lacunar spinel Mo4GaSe8, +1.6% biaxial strain in the (001) plane; PET-OMat-S (machine-learned potential); energy relative to the unstrained cell: 4.112 meV/atom; mean in-plane stress, positive in tension: 1.925 GPa
GeSiO4 (P21), -1.5% biaxial strain in the (001) plane; rVV10 (remark: doubtful: it includes the strain energy of another functional's geometry); energy relative to the unstrained cell: -1.279 meV/atom